First-principles data

When cobalt on the copper site (Co_Cu) (next to 8 In and 2 Ni) in orthorhombic NiAgCu2In8 intermetallic [#21] (1 in 6) is calculated with DFT (PBEsol), the density of electronic states g(E) within roughly 0.4 eV on either side of the Fermi level is 0.421 states/eV per atom.

When trigonal magnesium zinc nitride MgZn2N2 (11-20) [#164] (6.6 Å film) is calculated with WC, the surface energy γ is 1.8 J/m².

When a nanosheet of trigonal lead cadmium iodide Pb2CdI6 [#162] (1 layer) is calculated with HSE06+D3, the cleavage energy is 0.1 J/m².

When the (001) surface of Ti3Ta2C4 [C2/m] (19.6 Å film) is calculated with SevenNet-l3i5 (machine-learned potential), the surface energy γ is 2.1 J/m².

We ran r2SCAN+SOC on the (101) surface of tetragonal V8W intermetallic [#139] (11.3 Å film) and found that its surface energy γ is 2.8 J/m².

We ran TM on tetragonal VGeO4 [#109] and found that its net magnetization is 0.2 μ_B/atom.

When monoclinic potassium cadmium chloride K2CdCl4 (100) [#12] (17.2 Å film) is calculated with r2SCAN-L, the CBM depth below vacuum is 2.1 eV.

We ran HSE06 hybrid DFT on tetragonal SrCa3Zn2 intermetallic [#123] (remark: doubtful: it includes the strain energy of another functional's geometry) and found that its E_form is -0.1 eV per atom.

We ran HSE06 hybrid DFT on a neutral missing gallium atom (v_Ga) (next to 3 Ag and 9 Ga) in hexagonal AgGa3Al intermetallic [#186] (40-atom cell) and found that its density of electronic states g(E) within roughly 0.4 eV on either side of the Fermi level is 0.303 states/eV per atom.

We ran DFT (PBEsol) on nitrogen on the oxygen site (N_O) in tetragonal strontium hafnium cobalt oxide Sr2HfCoO6 [#139] (1 in 18) and found that its density of electronic states g(E) within roughly 0.4 eV on either side of the Fermi level is 0.316 states/eV per atom, its spin polarization P close to the Fermi level is -62.90 %, its cell spin magnetic moment is 4 μB and its maximum atom-resolved spin moment is 0.861 μB.

When tetragonal Ti5MoCu2 intermetallic [#139] is calculated with EAM (force field), the volume per atom is 16 A^3/atom.

We ran HSE06 hybrid DFT on the (10-11) surface of PdAu2 [R-3m] (8.6 Å film) (remark: doubtful: it includes the strain energy of another functional's geometry) and found that its surface energy γ is 1.3 J/m².

When monoclinic Ge3SnSi4 [#8] is calculated with DFT (PBEsol), the E_form is 0.0 eV per atom.

We ran r2SCAN meta-GGA on orthorhombic TiWCo5RuAl4 [#47] and found that its net magnetization is 0.3 μ_B/atom.

When bismuth on the silicon site (Bi_Si) (4-fold site) in orthorhombic yttrium nickel aluminum silicide Y2Ni4AlSi3 [#21] (1 in 9) is calculated with r2SCAN meta-GGA, the density of electronic states g(E) within roughly 0.4 eV on either side of the Fermi level is 0.551 states/eV per atom.

When orthorhombic Fe2Co2SiGe [#31] is calculated with PET-OMat-S (machine-learned potential), the polycrystalline transverse sound velocity is 2.845 km/s and the elastic Debye temperature θ_D is 422.0 K.

When bismuth on the lead site (Bi_Pb) (site 3 of 3) in monoclinic Pb3Sn2S4Se [#5] (1 in 15) is calculated with r2SCAN meta-GGA, the a-axis length is 7.302 Å, the unit cell dimension b is 20.98 Å, the c-axis length is 4.265 Å, the mean dopant-site bond length (CN = 6) is 2.874 Å and the per-atom volume change ΔV/V_0 is 0.922 %.

When iodine on the sulfur site (I_S) (site 1 of 4) in 6R-TaS2 [#160] (6.25% I) is calculated with HSE06 hybrid DFT (remark: doubtful: the cells may differ in a second way, such as a distortion that only some of them made, so their differences needn't come from the stated change), the density of electronic states g(E) within roughly 0.4 eV on either side of the Fermi level is 0.417 states/eV per atom.

Measurements on CdS (wurtzite, P63mc) find a formation enthalpy of -144.3 kJ/mol (298 K). We ran DFT (PBEsol) on CdS [R3m] and found that its E_form is -0.6 eV per atom.

We ran r2SCAN meta-GGA on MoW3Si4Ge4 [Immm] and found that its volume per atom is 14 A^3/atom.

We ran r2SCAN meta-GGA on a neutral Y-on-Pt antisite (next to 3 Ga, 1 Pd, 3 Pt and 4 Y) in Y2Pt3PdGa2 [P3m1] (32-atom cell, from the pure elements) and found that its E_f is 2.4 eV.

We ran DFT (PBEsol) on cubic platinum germanide Pt7Ge [#225] and found that its density of electronic states g(E) within roughly 0.4 eV on either side of the Fermi level is 0.948 states/eV per atom.

We ran r2SCAN meta-GGA on monoclinic silver bismuth tungsten oxide AgBiW2O8 [#12] and found that its a-axis length is 10.20 Å, its unit cell dimension b is 11.06 Å and its c-axis length is 7.272 Å.

We ran r2SCAN+D3(BJ)-ATM on trigonal rubidium thallium sulfide RbTlS (11-20) [#156] (10.7 Å film) and found that its surface energy γ is 0.3 J/m².

We ran PBEsol+D3 on a neutral missing indium atom (v_In) (site 4 of 6) in trigonal In6P5Sb [#156] (36-atom cell) (remark: doubtful: the moment doesn't fit the electron count, so bands are partly filled on this k-mesh) and found that its cell spin magnetic moment is 1.975 μB and its maximum atom-resolved spin moment is 0.535 μB.

When mercury on the gallium site (Hg_Ga) (site 1 of 3) in tetragonal Ca4MgGa3 intermetallic [#123] (1 in 12) is calculated with DFT-LDA (remark: doubtful: it includes the strain energy of another functional's geometry), the substitution energy is -0.4 eV.

We ran SevenNet-0 (machine-learned potential) on monoclinic MgRh2Zn3 intermetallic [#11] and found that its shear modulus (VRH average) is 25.00 GPa, its VRH-averaged elastic modulus E is 70.11 GPa, its isotropic Poisson ratio (VRH) is 0.403, its v_L (polycrystal) is 4.363 km/s, its polycrystalline transverse sound velocity is 1.762 km/s and its elastic Debye temperature θ_D is 242.8 K.

We ran DFT (PBEsol) on iron on the ruthenium site (Fe_Ru) (next to 6 Sc and 2 Sn) in trigonal Sc2Ru3Sn intermetallic [#164] (1 in 18) and found that its density of electronic states g(E) within roughly 0.4 eV on either side of the Fermi level is 0.762 states/eV per atom, its spin polarization P close to the Fermi level is -10.82 %, its cell spin magnetic moment is 2.231 μB and its maximum atom-resolved spin moment is 2.052 μB.

When aluminum-site bismuth in β1-Cu3Al (1 out of 8) is calculated with SCAN+rVV10, the density of electronic states g(E) within roughly 0.4 eV on either side of the Fermi level is 0.268 states/eV per atom.

When the (100) surface of MoCr3Rh4 [I4/mmm] (5.6 Å film) is calculated with DFT (PBEsol) (remark: not the ground state; doubtful), the net magnetization is 0.5 μ_B/atom.

We ran MACE-MPA-0 (machine-learned potential) on the (010) surface of orthorhombic Ca3Zn4 intermetallic [#71] (4.4 Å film) and found that its surface energy γ is 0.7 J/m².

We ran GAM on the (001) surface of orthorhombic FePd3Cu intermetallic [#63] (5.8 Å film) (remark: doubtful: it includes the strain energy of another functional's geometry) and found that its surface energy γ is 1.4 J/m².